Simulation summary

WC run on calcium bismuth sulfide (Ca₈Bi₅S) [I4̄], neutral missing bismuth atom (v_Bi) (site 1 of 2), relative to the pure elements, supercell of 28 atoms (remark: doubtful: it includes the strain energy of another functional's geometry) finished: formation enthalpy = 1.83 eV
HISS run on TmAl3B4O12 [R32], neutral B vacancy (site 1 of 2), 40-atom cell finished: calculated width of the largest electronic gap close to EF = 2.892 eV, calculated electronic gap between occupied and empty levels = 1.499 eV, total spin moment per cell = 7 μB, largest local spin magnetic moment μ_spin = 1.983 μB
GGA-PBEsol run on Hf5SnSb2 [I4/mcm], (101) surface, 10.0 Å film finished: surface energy σ = 1.41 J/m²
LAK run on In₄PAsSb₂ [Amm2] finished: volume = 32.8 Å3/atom
GGA-PBEsol run on intermetallic Zr₄FeGa (110) surface [P4/mcc], 13.7 Å thick film finished: WF = 3.23 eV
HSE run on intermetallic BaCuBi (110) surface [I4₁md], 10.0 Å thick film (remark: doubtful: it includes the strain energy of another functional's geometry) finished: surface energy σ = 0.48 J/m²
vdW-DF3-opt1 run on intermetallic Ni₂InBi [P6̄m2], neutral missing bismuth atom (v_Bi) (site 1 of 2), calculated in a cell of 36 atoms finished: density of states within about 0.4 eV of the Fermi energy = 0.693 states/eV per atom
HSE run on intermetallic Ti₈Ta (110) surface [I4/mmm], 18.4 Å thick film (remark: doubtful: it includes the strain energy of another functional's geometry) finished: surface energy σ = 1.82 J/m²
HSE run on Al₃GaP₂As₂ (112̄0) surface [P3m1], 7.9 Å thick film finished: nearest-neighbor distance averaged over all atoms = 2.362 Å, film thickness (nucleus to nucleus) = 6.484 Å, shortest interatomic distance d_min = 2.296 Å
SevenNet-0 (machine-learned potential) run on titanium selenide (Ti₂Se) [C2/m], (100) surface, 6.9 Å thick film finished: surface energy σ = 0.74 J/m²
PBEsol+DMFT run on intermetallic Ti₂Sn, thin film exposing the (101̄0) face, ca. 8 Å thick, outermost tin exchanged for gallium finished: largest persistent d-electron local moment in the paramagnet = 0.507 μB, largest unscreened (instantaneous) d-shell local moment = 1.756 μB, effective mass enhancement = 1.359
HSE run on intermetallic Ti₂InGa (110) surface [P4/mmm], 4.1 Å thick film finished: WF = 4.24 eV
r²SCAN+rVV10 run on InFeF3 [Pm-3m], Pb substituting for In, 1 in 8 (remark: doubtful: the cells may be in different spin or electronic states, so their differences needn't come from the stated change) finished: density of states within about 0.4 eV of the Fermi energy = 0.496 states/eV per atom
HSE run on lead tin selenide (Pb₃SnSe₄) [C2/m] finished: calculated band-gap energy = 0.47 eV
SevenNet-0 (machine-learned potential) run on intermetallic ZrIn₆ [Fm3̄m], neutral indium-on-zirconium antisite defect (In_Zr), supercell size: 28 atoms, chemical potential limit: In-rich finished: formation enthalpy = 0.78 eV
HSE run on sodium calcium tantalum oxide (Na₃Ca₂TaO₆) [Fddd], neutral missing calcium atom (v_Ca), calculated in a cell of 24 atoms finished: calculated width of the largest electronic gap close to EF = 3.446 eV, calculated electronic gap between occupied and empty levels = 1.582 eV, total spin moment per cell = 2 μB, largest local spin magnetic moment μ_spin = 0.569 μB